First-principles data

| Compound | Symmetry | System | Theory | Density of states within about 0.4 eV of the Fermi level [states/eV per atom] |
|---|---|---|---|---|
| HgCu2GeSe2Te2 | #42 | - | r2SCAN+SOC | 0.126 |
| In4Ag2Au3 | #156 | - | HSEsol | 0.303 |
| Pt4Zr3 | #148 | Pd replacing Pt (Pd_Pt) (site 1 of 3), substitution level 1/16 | SCAN | 0.564 |
| Y2CuAs2 | P63/mmc | Lu substituting for Y, 1 in 12 | r2SCAN+SOC | 0.300 |